Compound & Symmetry & System & Method & Remark & Result \\
\hline
SnGeSiN4 & Pm & +0.5% uniaxial strain along [100] & PBEsol & doubtful & directionally averaged hole effective mass (harmonic mean) 2.835 m_e \\
Mg4 O7 Zn3 & R-3m, no. 166 & -1.2% biaxial strain parallel to (0001) & PBE & - & directionally averaged hole effective mass (harmonic mean) 1.253 m_e; strain energy Es 3.097 meV atom⁻¹; mean in-plane stress σ∥ (positive = tensile) -4.256 GPa \\
Ba3La2S6 & I4/mmm & - & PBEsol & - & directionally averaged hole effective mass (harmonic mean) 0.710 m_e \\
Cd1 Hg1 S4 Zn2 & Cm, no. 8 & -3.6% biaxial strain parallel to (010) & r2SCAN & - & directionally averaged hole effective mass (harmonic mean) 0.422 m_e; strain energy Es 18.60 meV atom⁻¹; mean in-plane stress σ∥ (positive = tensile) -3.391 GPa \\